Computed values

formula & case & method & remark & ΔE per O → 2 F exchange vs. the bare slab (HF in, H2O out, negative if favorable) [eV] \\
\hline
Pca2_1 ZrO2 (001) slab in vacuum (2 cation layers) & polar axis c, with 2 × (O replaced by 2 F) on each face per 27 Å² cell, faces named by its polarization as cut & r2SCAN on r2SCAN+rVV10 geometries & not checked against measurements; the film left that phase as it relaxed, and what it became depends on the search; rough, as the bare film leaves this phase & -2.407 \\